{"compound": "β-Si3N4", "system": "C on the Si site (C_{Si}), charge -1, spin 1/2, about C1 symmetry, nucleus: Si with 4 N at 1.73 to 1.75 Å, 2.71 Å from the atom with the most spin", "method": "HSE06", "remark": "this charge is never the stable one", "Voronoi spin population of the atom [electrons]": 0.017, "s-projected spin magnetization within the atom's PAW sphere [electrons]": 0.003, "net p-electron spin within the atom's projector augmented-wave sphere [electrons]": 0.005, "d-projected spin magnetization within the atom's PAW sphere [electrons]": 0.003}